Simulation summary

GGA-PBEsol gives AgAl3As2Se2 (#115) a c13 of 54.13 GPa, a c33 of 93.01 GPa, a c44 of 29.34 GPa, a νH of 0.329, a polycrystalline longitudinal elastic wave velocity vl of 4.800 km s⁻¹ and a polycrystalline transverse sound velocity of 2.425 km s⁻¹.
LDA+SOC gives Na2MgSiTe4 (#121) a c13 of 15.21 GPa, a c33 of 68.23 GPa, a c44 of 9.85 GPa and a νH of 0.350.
vdW-DF-cx gives SrLaAsS (#160) a c13 of 40.23 GPa, a c33 of 91.79 GPa, a c44 of 48.25 GPa, a νH of 0.234, a polycrystalline longitudinal elastic wave velocity vl of 4.760 km s⁻¹ and a polycrystalline transverse sound velocity of 2.803 km s⁻¹.
GGA-PBEsol gives EuVNiAs2 (#119) a c13 of 63.87 GPa, a c33 of 82.40 GPa, a c44 of 40.64 GPa, a largest local magnetic moment (spin contribution) of 6.798 Bohr magnetons, a νH of 0.295 and a polycrystalline longitudinal elastic wave velocity vl of 4.127 km s⁻¹.
optB88-vdW gives Cs2CaH2F2 (#139) a c13 of 11.02 GPa, a c33 of 40.78 GPa, a c44 of 7.46 GPa, a νH of 0.279, a polycrystalline longitudinal elastic wave velocity vl of 3.542 km s⁻¹ and a polycrystalline transverse sound velocity of 1.962 km s⁻¹.
HISS+SOC predicts that CdInAlTe4 (I-4) has a c13 of 23.84 GPa, a c33 of 42.74 GPa, a c44 of 23.87 GPa, a νH of 0.261, a polycrystalline longitudinal elastic wave velocity vl of 3.075 km s⁻¹ and a polycrystalline transverse sound velocity of 1.748 km s⁻¹.
r²SCAN predicts that BaAg2Br8 (#97) (remark: doubtful: it relaxed to a cell whose proportions differ from the given one's by over 8%) has a c13 of 11.46 GPa, a c33 of 22.27 GPa, a c44 of 1.15 GPa and a νH of 0.398.
LDA predicts that Pb2SeBr2 (#166) has a c13 of 18.50 GPa, a c33 of 31.00 GPa, a c44 of 13.17 GPa and a νH of 0.292.